Relaxed structures from a DFT study of interstitial O near the interface of amorphous HfO2 on amorphous In2O3

They can include metastable forms and reference structures, such as a clean host or a free molecule. Learned potentials proposed many of the starting structures, and made any amorphous part.

A periodic cell (Hf40In52O159, charge -1, net moment 1 μB), relaxed in HSE06:
251
Lattice="11 0 0 0 11 0 0 0 26.2338" pbc="T T T"
Hf 7.818 8.064 0.233
Hf 5.567 5.568 0.343
O 9.642 7.144 0.287
O 10.944 4.543 0.394
In 1.782 5.608 0.473
O 3.836 6.443 0.461
O 0.92 0.919 0.571
O 4.85 9.719 0.609
In 9.769 0.235 0.698
O 7.689 0.955 0.847
O 2.659 3.673 0.994
O 2.276 9.686 1.126
In 0.691 2.91 1.421
In 5.666 0.413 1.461
In 3.646 8.216 1.458
O 6.601 7.096 1.572
O 3.695 1.329 1.652
O 8.707 9.358 1.699
In 10.827 8.365 1.838
O 9.85 2.003 1.975
In 7.878 2.869 2.034
O 1.647 7.22 2.038
O 5.494 4.683 2.13
In 2.017 0.237 2.447
O 6.033 2.1 2.674
In 4.142 3.127 2.716
O 0.94 4.782 2.923
O 8.175 4.695 3.149
O 0.169 10.186 3.099
O 1.28 1.996 3.327
In 7.518 9.33 3.343
In 6.422 6.044 3.426
O 4.209 7.547 3.397
O 5.669 10.3 3.384
In 10.095 5.37 3.598
O 10.143 7.46 3.708
In 2.309 6.427 3.837
In 10.213 1.496 3.996
O 8.18 2.03 4.115
O 3.424 4.545 4.191
O 7.236 7.65 4.404
O 2.666 10.599 4.517
In 6.301 1.022 4.622
O 4.305 2.081 4.69
In 1.511 3.627 4.675
O 10.362 3.478 4.84
In 4.233 9.116 4.831
In 0.78 9.618 5.034
O 7.924 10.499 4.992
In 8.144 3.738 5.347
O 2.22 8.067 5.279
O 6.312 5.133 5.394
O 1.246 5.609 5.594
In 8.966 7.579 5.602
O 10.712 0.504 5.726
O 9.181 5.553 5.666
In 4.735 3.796 5.838
In 3.179 0.929 6.152
O 6.647 2.521 6.235
O 5.084 10.81 6.225
O 1.801 2.577 6.437
O 10.361 8.922 6.46
O 4.631 8.03 6.618
In 9.004 10.577 6.702
In 10.708 4.929 6.973
In 2.569 6.769 6.988
O 4.137 5.304 7.233
In 5.984 6.427 7.164
O 7.592 7.906 7.157
O 4.184 2.427 7.495
In 0.321 1.63 7.573
O 9.715 3.13 7.562
O 1.888 10.958 7.658
In 5.987 1.45 7.882
In 5.707 9.426 7.883
O 1.515 5.03 8.146
O 7.398 10.836 8.086
O 10.032 6.411 8.299
O 10.128 0.124 8.425
In 2.936 3.666 8.583
O 7.256 5.196 8.615
O 1.639 7.723 8.55
In 0.403 9.352 8.604
O 4.703 0.026 9.037
In 8.262 7.208 9.054
O 5.935 7.731 9.085
O 1.501 2.208 9.403
In 8.732 3.561 9.393
In 2.674 0.408 9.645
O 6.61 2.411 9.627
In 0.636 6.105 9.675
O 9.581 8.879 9.678
In 8.614 10.829 10.008
O 4.048 4.259 10.171
In 6.037 4.493 10.179
O 10.418 4.453 10.17
O 1.399 9.998 10.445
O 9.325 1.837 10.648
O 6.674 10.034 10.831
In 5.588 0.849 10.889
In 0.363 2.903 11.132
O 7.929 7.333 11.149
In 5.674 8.032 11.146
O 7.808 4.264 11.338
O 3.579 7.451 11.254
O 3.618 1.186 11.37
O 0.479 7.165 11.425
O 1.702 4.713 11.601
O 5.74 5.934 11.7
In 9.702 8.277 11.786
In 2.004 8.606 11.861
In 3.669 5.439 11.964
O 9.045 10.285 12.053
O 6.767 1.179 12.505
In 8.293 2.595 12.457
O 0.957 1.583 12.742
In 7.659 5.908 12.707
O 10.242 3.677 12.925
In 0.212 5.511 12.908
In 3.034 2.273 13.084
O 4.474 3.713 13.108
O 5.83 8.689 13.17
In 7.207 10.25 13.219
O 0.202 9.046 13.271
In 10.495 10.987 13.332
O 9.503 6.795 13.361
O 3.116 9.102 13.537
O 9.28 1.551 14.024
O 3.975 6.094 14.144
O 7.21 3.442 14.197
O 1.643 3.871 14.247
O 3.651 1.021 14.618
Hf 0.132 2.642 14.619
O 6.736 5.986 14.552
O 0.78 6.403 14.712
Hf 4.511 8.101 14.702
O 8.744 9.281 14.658
Hf 5.424 4.303 14.799
In 2.255 10.438 14.835
O 0.514 0.537 15.132
Hf 10.446 8.015 15.107
O 6.905 0.332 15.152
Hf 2.441 5.489 15.504
Hf 7.952 2.182 15.632
O 9.69 3.603 15.682
O 1.204 8.822 15.693
O 6.167 8.389 15.813
O 3.625 3.862 15.934
O 3.872 9.748 16.061
Hf 4.937 0.612 16.201
O 9.229 6.503 16.249
O 5.913 2.579 16.271
O 3.332 7.184 16.305
Hf 7.155 6.815 16.429
Hf 8.092 10.048 16.476
O 9.158 0.798 16.593
O 0.912 2.43 16.614
O 5.722 5.336 16.686
O 10.039 9.303 16.868
Hf 9.39 4.723 17.3
Hf 0.105 0.764 17.416
O 1.756 5.036 17.351
Hf 2.26 8.511 17.372
O 8.041 3.209 17.486
O 6.257 10.699 17.479
O 3.679 1.146 17.639
Hf 2.59 3.112 17.648
O 7.825 8.35 17.735
O 1.527 10.407 17.857
Hf 6.245 3.967 17.997
O 0.663 7.459 18.098
O 7.645 5.594 18.233
O 4.413 3.414 18.564
O 10.624 4.426 18.777
Hf 9.911 8.577 18.788
O 8.502 10.342 18.8
O 10.094 1.536 19.049
O 1.515 1.655 18.956
Hf 6.582 9.646 19.118
O 3.174 9.039 19.166
Hf 1.225 5.797 19.343
Hf 2.94 0.13 19.391
O 5.851 7.814 19.362
O 3.142 6.296 19.53
O 2.153 3.875 19.625
O 9.039 7.161 19.879
O 4.976 10.645 19.97
Hf 0.257 2.897 20.144
O 6.145 4.415 20.079
Hf 7.136 6.355 20.227
O 10.533 9.861 20.196
Hf 8.957 0.552 20.433
Hf 4.122 3.611 20.539
Hf 4.034 7.672 20.489
O 7.229 1.755 20.638
O 0.499 7.357 20.6
O 3.689 1.656 20.798
O 7.241 10.201 21.028
O 0.303 4.849 21.172
O 8.447 5.059 21.243
O 1.944 10.716 21.22
O 9.617 2.412 21.372
O 5.454 6.611 21.469
Hf 5.665 0.705 21.604
Hf 0.84 9.043 21.684
Hf 9.909 6.465 21.803
Hf 7.452 3.453 21.861
O 1.124 2.42 21.981
O 3.217 4.674 21.971
O 7.796 7.493 21.987
O 2.768 8.047 22.006
O 5.392 2.81 22.164
O 9.368 0.04 22.366
O 10.013 8.431 22.542
Hf 2.521 1.04 22.828
O 4.279 10.957 22.818
Hf 8.039 9.498 22.872
Hf 1.348 4.384 22.998
O 6.449 4.788 23.159
O 0.704 6.415 23.151
Hf 10.229 1.706 23.306
Hf 6.422 6.832 23.365
O 6.075 8.846 23.445
O 6.824 0.317 23.484
O 8.236 2.77 23.564
Hf 4.451 4.378 23.629
O 0.839 0.554 23.838
O 3.012 2.805 23.81
O 1.084 8.988 23.777
O 9.313 6.145 23.871
O 4.518 6.426 23.934
O 10.816 3.551 24.01
Hf 2.591 7.288 23.973
O 2.492 5.185 24.496
Hf 10.481 7.775 24.634
O 8.621 8.767 24.659
Hf 5.023 10.217 24.678
O 3.12 0.454 24.93
O 3.4 8.922 24.867
O 9.331 1.009 25.027
Hf 7.421 1.684 25.114
In 9.401 4.599 25.249
O 6.884 6.558 25.359
Hf 1.65 10.166 25.448
O 4.97 3.933 25.534
O 5.473 1.176 25.604
O 1.271 7.308 25.591
In 3.564 2.258 25.893
O 6.665 9.668 25.891
O 7.856 3.55 26.188
O 10.786 9.514 26.177

A periodic cell (Hf40In52O159, charge -1, net moment 1 μB), relaxed in HSE06:
251
Lattice="11 0 0 0 11 0 0 0 26.2338" pbc="T T T"
Hf 7.71 8.239 0.206
Hf 5.581 5.576 0.344
O 9.521 7.255 0.313
O 10.933 4.564 0.382
In 1.78 5.636 0.544
O 3.846 6.448 0.491
O 5.387 9.486 0.543
O 0.958 0.916 0.586
In 9.791 0.236 0.756
O 7.685 0.973 0.936
O 2.662 3.676 1.005
O 2.495 9.752 1.106
In 0.692 2.924 1.413
In 3.866 8.285 1.403
In 5.634 0.38 1.479
O 3.711 1.322 1.641
O 6.614 7.107 1.579
O 8.636 9.414 1.713
In 10.761 8.332 1.845
O 9.864 2.021 1.988
In 7.858 2.87 2.039
O 1.614 7.267 2.036
O 5.522 4.674 2.125
In 2.02 0.234 2.455
O 6.017 2.083 2.708
In 4.148 3.136 2.712
O 0.939 4.797 2.898
O 0.177 10.168 3.058
O 8.178 4.694 3.156
O 1.29 2.01 3.326
In 6.437 6.051 3.418
O 4.216 7.578 3.382
In 7.46 9.331 3.363
O 5.603 10.297 3.402
In 10.097 5.378 3.603
O 10.108 7.468 3.723
In 2.323 6.474 3.803
In 10.22 1.551 4.013
O 8.183 2.052 4.136
O 3.432 4.579 4.171
O 7.212 7.656 4.43
O 2.637 10.619 4.53
In 6.28 1.038 4.635
O 4.27 2.105 4.696
In 1.537 3.653 4.659
In 4.204 9.133 4.836
O 10.385 3.516 4.861
In 0.753 9.622 5.01
O 7.873 10.515 5
In 8.115 3.762 5.347
O 2.211 8.087 5.269
O 6.3 5.146 5.395
O 1.248 5.632 5.571
In 8.949 7.584 5.617
O 10.695 0.512 5.715
O 9.162 5.56 5.666
In 4.721 3.814 5.84
In 3.158 0.948 6.159
O 6.623 2.537 6.24
O 5.062 10.836 6.239
O 1.781 2.597 6.434
O 10.342 8.941 6.45
O 4.613 8.047 6.621
In 8.983 10.595 6.694
In 10.709 4.921 6.939
In 2.556 6.782 6.972
O 4.124 5.321 7.23
In 5.968 6.443 7.164
O 7.575 7.923 7.164
O 4.165 2.443 7.503
In 0.31 1.642 7.576
O 9.711 3.139 7.574
O 1.871 10.978 7.672
In 5.967 1.462 7.889
In 5.691 9.44 7.888
O 1.499 5.044 8.136
O 7.385 10.848 8.09
O 10.003 6.4 8.272
O 10.111 0.136 8.419
O 1.617 7.739 8.529
In 2.922 3.685 8.589
O 7.246 5.205 8.619
In 0.4 9.381 8.597
O 4.691 0.035 9.049
In 8.25 7.217 9.053
O 5.921 7.743 9.088
O 1.491 2.223 9.408
In 8.741 3.588 9.402
O 6.596 2.415 9.636
In 0.601 6.135 9.64
In 2.666 0.425 9.657
O 9.582 8.882 9.673
In 8.606 10.837 10.008
O 4.042 4.277 10.169
In 6.033 4.493 10.181
O 10.421 4.481 10.202
O 1.397 10.004 10.448
O 9.326 1.85 10.647
O 6.668 10.04 10.839
In 5.581 0.859 10.898
In 0.366 2.909 11.141
O 7.929 7.34 11.147
In 5.668 8.037 11.149
O 7.806 4.267 11.342
O 3.576 7.451 11.256
O 3.611 1.201 11.381
O 0.485 7.158 11.415
O 1.718 4.678 11.643
O 5.74 5.939 11.702
In 9.707 8.279 11.78
In 2.003 8.607 11.861
In 3.67 5.44 11.97
O 9.049 10.287 12.049
O 6.771 1.182 12.508
In 8.297 2.598 12.462
O 0.95 1.576 12.748
In 7.658 5.916 12.704
O 10.243 3.674 12.939
In 0.21 5.509 12.896
In 3.025 2.288 13.097
O 4.486 3.711 13.113
O 5.832 8.685 13.176
In 7.208 10.25 13.215
O 0.206 9.041 13.267
In 10.499 10.983 13.332
O 9.506 6.796 13.356
O 3.118 9.094 13.541
O 9.28 1.543 14.027
O 7.216 3.435 14.206
O 3.977 6.09 14.15
O 1.655 3.846 14.267
O 3.653 1.017 14.619
Hf 0.132 2.632 14.626
O 6.741 5.98 14.552
O 0.782 6.388 14.708
Hf 4.514 8.095 14.707
O 8.751 9.272 14.658
Hf 5.43 4.296 14.803
In 2.258 10.43 14.838
O 0.516 0.527 15.14
Hf 10.449 8.004 15.104
O 6.912 0.323 15.15
Hf 2.444 5.479 15.509
Hf 7.956 2.173 15.636
O 9.692 3.593 15.69
O 1.207 8.809 15.695
O 6.172 8.377 15.82
O 3.633 3.857 15.943
O 3.874 9.739 16.064
Hf 4.938 0.607 16.2
O 5.917 2.568 16.276
O 9.236 6.492 16.251
O 3.335 7.174 16.313
Hf 7.162 6.803 16.429
Hf 8.099 10.039 16.474
O 9.164 0.788 16.597
O 0.912 2.42 16.624
O 5.731 5.329 16.691
O 10.042 9.287 16.871
Hf 9.398 4.712 17.308
Hf 0.11 0.753 17.42
O 1.759 5.029 17.358
Hf 2.262 8.501 17.377
O 8.046 3.2 17.493
O 6.264 10.69 17.471
O 3.677 1.137 17.637
Hf 2.594 3.102 17.654
O 7.827 8.337 17.744
O 1.533 10.396 17.862
Hf 6.249 3.958 18.002
O 0.669 7.451 18.117
O 7.654 5.585 18.235
O 4.417 3.401 18.568
O 10.628 4.416 18.79
Hf 9.91 8.566 18.793
O 8.506 10.334 18.799
O 1.518 1.641 18.964
O 10.099 1.526 19.057
Hf 6.581 9.633 19.107
O 3.169 9.012 19.183
Hf 2.941 0.115 19.392
Hf 1.231 5.785 19.355
O 5.853 7.8 19.378
O 2.152 3.861 19.631
O 3.157 6.258 19.558
O 9.067 7.128 19.886
O 4.975 10.643 19.943
O 6.145 4.421 20.074
Hf 0.263 2.885 20.155
Hf 7.149 6.338 20.224
O 10.531 9.836 20.211
Hf 8.957 0.549 20.431
Hf 4.125 3.623 20.541
Hf 4.039 7.647 20.507
O 7.235 1.757 20.631
O 0.528 7.339 20.629
O 3.693 1.655 20.804
O 7.239 10.187 21.009
O 0.307 4.837 21.187
O 1.95 10.702 21.223
O 8.439 5.051 21.282
O 9.619 2.403 21.383
O 5.472 6.593 21.486
Hf 5.652 0.725 21.573
Hf 0.859 9.026 21.706
Hf 9.927 6.448 21.819
Hf 7.47 3.427 21.904
O 1.128 2.403 21.992
O 3.218 4.669 21.982
O 7.8 7.507 21.977
O 2.789 8.029 22.038
O 5.394 2.83 22.153
O 9.37 0.029 22.369
O 10.031 8.417 22.558
Hf 2.535 1.028 22.83
Hf 8.053 9.48 22.822
O 4.281 10.916 22.799
Hf 1.36 4.383 23.017
O 6.478 4.767 23.218
O 0.695 6.399 23.18
Hf 10.257 1.686 23.314
O 6.781 0.366 23.371
Hf 6.455 6.804 23.372
O 6.114 8.834 23.522
O 8.248 2.71 23.592
Hf 4.458 4.378 23.643
O 0.866 0.529 23.841
O 3.017 2.801 23.817
O 1.111 8.967 23.808
O 9.297 6.124 23.893
O 4.541 6.424 23.94
O 10.828 3.532 24.013
Hf 2.61 7.289 24.014
O 2.511 5.191 24.503
O 8.61 8.719 24.607
Hf 5.079 10.242 24.64
Hf 10.474 7.748 24.664
O 3.154 0.447 24.917
O 3.459 8.92 24.923
O 9.416 1.004 25.068
Hf 7.464 1.531 25.128
In 9.377 4.529 25.235
O 6.849 6.651 25.38
Hf 1.685 10.163 25.478
O 7.211 10.18 25.546
O 5.476 1.137 25.624
O 4.956 3.936 25.551
O 1.256 7.291 25.612
In 3.564 2.26 25.895
O 7.849 3.487 26.182
O 10.823 9.524 26.22

A periodic cell (Hf40In52O159, charge -2), relaxed in HSE06:
251
Lattice="11 0 0 0 11 0 0 0 26.2338" pbc="T T T"
O 6.004 9.513 0.106
O 9.572 7.292 0.327
Hf 7.622 8.119 0.268
O 0.769 0.965 0.354
O 10.834 4.481 0.411
In 1.715 5.474 0.398
Hf 5.591 5.453 0.41
O 3.832 6.306 0.504
In 9.621 0.262 0.592
O 7.579 0.896 0.714
O 2.58 3.575 0.925
In 3.217 8.192 1.028
O 1.54 9.526 1.021
In 0.625 2.804 1.428
In 5.507 0.047 1.539
O 3.617 1.197 1.553
O 6.652 6.931 1.588
O 8.715 9.418 1.635
In 10.835 8.354 1.843
O 9.774 1.897 1.986
In 7.78 2.778 2.044
O 1.626 7.033 1.998
O 5.565 4.457 2.134
O 3.812 9.599 2.354
In 2.121 10.97 2.534
O 5.997 1.823 2.608
In 4.185 2.913 2.701
O 0.887 4.59 2.897
O 8.168 4.6 3.167
O 1.265 1.787 3.262
O 0.144 10.152 3.251
In 7.766 9.27 3.427
In 10.082 5.313 3.503
In 6.285 6.018 3.47
O 5.928 10.194 3.536
O 4.387 6.992 3.633
O 10.111 7.404 3.629
In 2.417 6.203 3.733
In 10.172 1.275 4.01
O 8.159 1.968 4.081
O 3.406 4.286 4.122
O 7.33 7.57 4.391
In 4.225 8.925 4.434
In 1.508 3.413 4.611
In 6.383 0.948 4.682
O 4.408 1.972 4.719
O 2.721 10.546 4.71
O 10.375 3.309 4.913
O 8.212 10.489 5.002
O 2.223 7.955 5.079
In 0.857 9.584 5.148
In 8.152 3.72 5.266
O 6.353 5.082 5.407
O 1.338 5.484 5.502
O 9.292 5.492 5.614
In 9.037 7.506 5.583
O 10.765 0.444 5.827
In 4.771 3.738 5.826
In 3.305 0.866 6.24
O 6.749 2.528 6.274
O 1.868 2.511 6.449
O 5.314 10.988 6.404
O 4.659 8.107 6.498
O 10.429 8.808 6.525
In 10.832 4.759 6.812
In 2.636 6.758 6.812
In 9.069 10.467 6.82
O 4.161 5.326 7.13
In 5.982 6.463 7.08
O 7.661 7.884 7.121
O 4.249 2.446 7.527
In 0.382 1.573 7.598
O 9.893 3.119 7.734
O 1.952 10.898 7.714
In 6.078 1.448 7.916
In 5.67 9.449 7.856
O 1.535 4.987 8.089
O 7.488 10.787 8.202
O 9.862 5.991 8.432
O 1.618 7.673 8.364
O 10.207 0.074 8.512
In 2.951 3.636 8.584
O 7.23 5.229 8.591
In 0.509 9.373 8.613
In 8.209 7.239 9.036
O 5.96 7.768 9.057
O 4.708 10.971 9.094
O 1.547 2.155 9.418
In 9.053 4.058 9.388
In 0.661 6.165 9.512
O 9.672 8.771 9.64
In 2.725 0.372 9.698
O 6.479 2.337 9.731
O 4.084 4.404 10.069
In 6.097 4.4 10.135
In 8.661 10.853 10.061
O 1.487 9.901 10.447
O 10.745 4.531 10.515
O 9.416 1.835 10.657
In 5.55 0.837 10.937
O 6.659 10.012 10.926
O 7.962 7.318 11.143
In 0.39 2.646 11.175
O 7.953 4.285 11.235
In 5.724 7.998 11.154
O 3.644 7.395 11.3
O 3.59 1.195 11.424
O 0.638 7.04 11.366
O 5.829 5.87 11.683
In 9.792 8.203 11.702
O 2.002 4.209 11.906
In 2.061 8.549 11.9
In 3.772 5.38 11.957
O 9.047 10.192 12.074
In 8.353 2.578 12.391
O 6.806 1.201 12.5
In 0.306 5.315 12.692
In 7.71 5.855 12.701
O 0.933 1.431 12.855
O 10.269 3.564 12.967
In 2.959 2.414 13.068
O 4.583 3.684 13.125
O 5.859 8.643 13.208
O 0.232 8.949 13.176
In 7.166 10.259 13.176
O 9.592 6.703 13.263
O 3.124 9.096 13.572
In 10.364 10.813 13.552
O 9.235 1.5 14.03
O 7.268 3.523 14.112
O 4.058 6.068 14.171
O 1.629 3.78 14.419
O 0.913 6.344 14.458
O 3.625 1.063 14.595
O 6.838 6.027 14.566
Hf 0.115 2.556 14.665
Hf 4.523 8.094 14.729
Hf 5.468 4.345 14.781
O 8.958 9.287 14.789
In 2.242 10.471 14.814
Hf 10.521 7.787 14.919
O 6.921 0.306 15.126
O 0.478 0.472 15.227
Hf 2.467 5.457 15.479
Hf 7.928 2.224 15.569
O 9.664 3.601 15.661
O 1.092 8.782 15.673
O 6.142 8.384 15.873
O 3.663 3.888 15.959
O 3.842 9.767 16.049
Hf 4.92 0.65 16.15
O 5.909 2.615 16.191
O 9.32 6.505 16.196
O 3.294 7.204 16.278
Hf 7.209 6.862 16.428
Hf 8.171 10.14 16.544
O 9.113 0.935 16.61
O 0.867 2.408 16.663
O 5.737 5.408 16.677
O 10.157 9.757 17.216
Hf 9.382 4.717 17.267
O 1.718 5.068 17.316
Hf 2.238 8.543 17.331
O 6.236 10.709 17.434
Hf 0.053 0.691 17.473
O 7.989 3.258 17.457
O 3.681 1.203 17.604
Hf 2.555 3.108 17.612
O 7.983 8.393 17.69
O 1.641 10.45 17.805
Hf 6.219 4.035 17.983
O 0.64 7.496 18.097
O 7.666 5.647 18.223
O 4.394 3.449 18.551
O 10.595 4.454 18.759
Hf 9.962 8.627 18.874
O 8.357 10.438 18.875
O 1.481 1.639 18.989
O 10.045 1.559 19.08
O 3.183 9.034 19.142
Hf 6.503 9.704 19.105
Hf 2.922 0.151 19.344
Hf 1.188 5.825 19.316
O 5.838 7.84 19.311
O 2.106 3.892 19.58
O 3.11 6.279 19.556
O 8.986 7.237 19.936
O 4.94 10.748 19.909
Hf 0.215 2.926 20.111
O 6.11 4.486 20.063
Hf 7.108 6.422 20.233
O 10.473 9.95 20.272
Hf 8.874 0.619 20.449
Hf 4.072 3.668 20.51
Hf 3.998 7.683 20.483
O 7.159 1.818 20.634
O 0.43 7.463 20.566
O 3.643 1.709 20.797
O 0.264 4.925 21.129
O 7.103 10.242 21.071
O 1.929 10.726 21.178
O 8.414 5.129 21.261
O 9.545 2.495 21.364
O 5.439 6.696 21.466
Hf 5.594 0.773 21.574
Hf 0.819 9.093 21.715
Hf 7.389 3.53 21.842
Hf 9.858 6.538 21.825
O 1.091 2.502 21.929
O 3.169 4.724 21.947
O 7.746 7.564 22.013
O 2.753 8.079 22.011
O 5.336 2.872 22.153
O 9.225 0.123 22.391
O 9.967 8.523 22.618
Hf 2.458 1.095 22.749
O 4.206 10.954 22.745
Hf 1.294 4.44 22.942
Hf 7.951 9.555 22.871
O 6.378 4.87 23.123
O 0.682 6.476 23.096
Hf 10.112 1.8 23.288
Hf 6.389 6.895 23.413
O 6.713 0.341 23.543
O 5.947 8.899 23.463
O 8.123 2.872 23.557
Hf 4.399 4.433 23.613
O 0.728 0.608 23.689
O 2.97 2.828 23.774
O 1.149 9.01 23.774
O 9.264 6.186 23.89
O 4.449 6.487 23.899
O 10.757 3.632 23.962
Hf 2.528 7.324 23.986
O 2.44 5.215 24.467
O 8.29 8.675 24.644
Hf 4.942 10.281 24.592
Hf 10.377 7.862 24.678
O 3.026 0.426 24.817
O 9.21 1.196 24.992
Hf 7.263 1.791 25.138
In 9.319 4.606 25.242
O 3.393 8.894 25.174
O 6.803 6.534 25.385
Hf 1.378 10.362 25.383
O 4.973 3.87 25.469
O 5.352 1.085 25.616
O 1.172 7.247 25.586
O 10.457 9.687 25.676
In 3.513 2.225 25.841
O 7.735 3.618 26.228

A periodic cell (Hf40In52O159, charge +2, net moment 2 μB), relaxed in HSE06:
251
Lattice="11 0 0 0 11 0 0 0 26.2338" pbc="T T T"
O 10.874 9.454 0.078
O 9.498 7.06 0.21
Hf 7.64 8.122 0.154
Hf 5.567 5.476 0.343
O 5.835 9.46 0.252
O 0.064 4.553 0.382
In 1.883 5.603 0.435
O 3.87 6.438 0.546
O 1.082 0.792 0.643
In 9.872 0.258 0.728
O 7.783 0.799 0.764
O 2.739 3.631 1.001
O 2.764 9.604 1.182
In 0.779 2.86 1.341
In 5.795 0.341 1.403
In 4.36 8.284 1.395
O 3.847 1.269 1.607
O 6.396 7.144 1.573
O 8.574 9.122 1.645
In 10.581 8.154 1.81
O 9.882 2.18 1.865
In 7.931 2.977 2.043
O 5.609 4.612 2.132
O 1.428 7.043 2.09
In 2.221 0.194 2.463
O 6.159 2.035 2.614
In 4.233 3.091 2.693
O 8.29 4.869 2.889
O 1.054 5.005 2.903
O 10.253 10.697 2.909
O 0.433 9.887 3.117
O 5.703 10.218 3.243
O 1.387 2.025 3.262
In 6.571 6 3.422
O 4.211 7.6 3.393
In 7.6 9.317 3.392
In 10.132 5.356 3.637
O 10.003 7.437 3.715
In 10.255 1.602 3.931
In 2.438 6.507 3.895
O 8.251 2.203 4.145
O 3.51 4.552 4.17
O 7.194 7.658 4.465
O 2.745 10.624 4.488
In 6.375 1.051 4.562
O 4.394 2.088 4.631
O 10.521 3.543 4.745
In 1.629 3.662 4.672
In 4.318 9.119 4.853
O 7.896 10.565 4.989
In 0.967 9.742 5.343
O 6.446 5.074 5.393
O 2.303 8.108 5.356
In 8.292 3.659 5.646
O 1.347 5.628 5.618
In 8.974 7.553 5.629
O 10.721 0.535 5.682
O 9.26 5.529 5.715
In 4.825 3.79 5.818
In 3.269 0.947 6.107
O 5.144 10.773 6.138
O 6.678 2.462 6.241
O 1.844 2.566 6.42
O 10.367 8.92 6.485
O 4.698 7.982 6.626
In 9.025 10.593 6.68
In 2.669 6.758 7.046
In 10.803 4.992 7.051
In 6.052 6.379 7.137
O 4.222 5.26 7.234
O 7.631 7.879 7.193
O 4.231 2.39 7.447
O 9.653 3.143 7.407
O 1.899 10.847 7.437
In 0.356 1.584 7.519
In 6.008 1.363 7.827
In 5.787 9.342 7.878
O 7.434 10.784 8.091
O 1.606 5.013 8.164
O 10.171 0.087 8.404
O 10.111 6.464 8.385
In 2.965 3.577 8.562
O 7.299 5.137 8.59
O 1.689 7.675 8.596
In 0.302 9.179 8.628
O 4.709 10.934 8.918
In 8.267 7.145 9.103
O 5.965 7.646 9.104
O 1.541 2.086 9.333
In 8.717 3.481 9.343
In 2.67 0.249 9.501
O 6.623 2.372 9.557
O 9.515 8.866 9.725
In 0.734 6.013 9.766
O 10.506 4.27 9.942
In 8.643 10.808 10.019
In 6.032 4.464 10.14
O 4.049 4.143 10.193
O 1.374 9.927 10.376
O 9.303 1.787 10.618
In 5.612 0.798 10.753
O 6.641 9.979 10.822
In 0.384 2.835 11.104
In 5.642 7.974 11.15
O 3.645 0.991 11.236
O 7.903 7.276 11.199
O 7.814 4.236 11.284
O 3.54 7.433 11.314
O 1.658 4.779 11.515
O 0.405 7.155 11.454
O 5.712 5.874 11.699
In 9.639 8.265 11.826
In 3.642 5.405 11.947
In 1.933 8.595 11.867
O 8.943 10.271 12.109
In 8.265 2.559 12.406
O 6.662 1.218 12.453
In 7.633 5.817 12.722
O 1.144 1.767 12.779
O 10.208 3.669 12.837
In 3.205 2.104 12.898
In 0.225 5.499 12.957
O 4.387 3.716 13.124
In 7.037 10.279 13.141
O 5.72 8.694 13.169
O 0.108 8.999 13.317
O 9.459 6.733 13.416
O 2.969 9.066 13.605
In 10.12 10.748 13.751
O 9.255 1.593 14.008
O 7.165 3.451 14.163
O 3.982 6.089 14.204
O 1.422 4.15 14.311
Hf 0.142 2.665 14.528
O 3.728 0.99 14.563
O 6.723 5.979 14.575
O 0.819 6.584 14.706
Hf 4.442 8.098 14.705
O 8.691 9.306 14.665
Hf 5.367 4.318 14.807
In 2.234 10.524 14.809
O 6.893 0.338 15.136
O 0.493 0.553 15.127
Hf 10.316 7.867 15.092
Hf 2.4 5.526 15.533
Hf 7.931 2.222 15.605
O 9.665 3.59 15.664
O 6.072 8.374 15.845
O 1.017 8.903 15.792
O 3.559 3.871 15.923
O 3.758 9.788 16.109
Hf 4.922 0.638 16.211
O 9.185 6.468 16.244
O 5.882 2.597 16.264
O 3.216 7.278 16.296
Hf 7.091 6.814 16.439
Hf 8.056 10.086 16.495
O 9.166 0.791 16.554
O 0.932 2.462 16.562
O 5.661 5.344 16.707
O 10.071 9.242 16.826
Hf 9.373 4.696 17.296
Hf 0.11 0.85 17.418
O 1.734 5.084 17.386
O 8.015 3.203 17.482
Hf 2.298 8.587 17.475
O 6.25 10.706 17.47
O 3.649 1.177 17.63
Hf 2.568 3.161 17.65
O 7.833 8.369 17.708
O 1.476 10.438 17.893
Hf 6.224 3.976 18.006
O 7.626 5.601 18.232
O 0.687 7.521 18.163
O 4.391 3.438 18.567
O 10.608 4.454 18.789
Hf 9.938 8.602 18.827
O 8.513 10.356 18.786
O 1.499 1.71 18.948
O 10.082 1.574 19.041
Hf 6.585 9.669 19.128
O 3.197 9.086 19.22
Hf 2.937 0.197 19.404
Hf 1.208 5.835 19.375
O 5.85 7.843 19.381
O 3.133 6.335 19.551
O 2.138 3.919 19.65
O 9.046 7.191 19.885
O 4.991 10.724 19.919
O 6.134 4.444 20.081
Hf 0.24 2.942 20.155
Hf 7.148 6.375 20.214
O 10.5 9.888 20.255
Hf 8.965 0.575 20.438
Hf 4.098 3.649 20.539
Hf 4.042 7.68 20.528
O 7.224 1.769 20.613
O 0.489 7.414 20.66
O 3.671 1.688 20.789
O 7.223 10.216 21.045
O 0.284 4.901 21.195
O 1.925 10.749 21.219
O 8.431 5.113 21.279
O 9.605 2.449 21.351
O 5.48 6.632 21.497
Hf 5.652 0.753 21.558
Hf 0.846 9.09 21.744
Hf 7.459 3.461 21.841
Hf 9.898 6.514 21.845
O 1.108 2.464 22.009
O 3.204 4.694 21.997
O 7.802 7.562 21.996
O 2.786 8.067 22.047
O 5.382 2.823 22.144
O 9.341 0.093 22.385
O 10.019 8.498 22.642
O 4.262 10.919 22.747
Hf 2.476 1.046 22.846
Hf 8.057 9.53 22.889
Hf 1.314 4.426 23.021
O 6.46 4.75 23.188
O 0.676 6.451 23.214
Hf 10.242 1.759 23.31
Hf 6.478 6.768 23.367
O 6.789 0.27 23.511
O 8.21 2.697 23.503
Hf 4.45 4.363 23.625
O 6.182 8.792 23.678
O 0.832 0.583 23.843
O 3.023 2.786 23.839
O 1.156 9.021 23.839
O 9.248 6.243 23.883
O 10.751 3.643 24.007
O 4.556 6.407 23.959
Hf 2.628 7.303 24.002
O 2.503 5.204 24.513
Hf 5.04 10.289 24.541
Hf 10.477 7.844 24.676
O 8.61 8.976 24.792
O 3.151 0.389 24.921
O 3.529 8.889 24.933
O 9.418 1.105 25.068
Hf 7.495 1.733 25.136
In 9.431 4.76 25.365
O 6.893 6.484 25.395
O 4.982 3.864 25.522
O 5.534 1.098 25.596
O 1.299 7.366 25.631
Hf 1.79 10.031 25.605
In 3.61 2.205 25.882
O 7.868 3.569 26.162
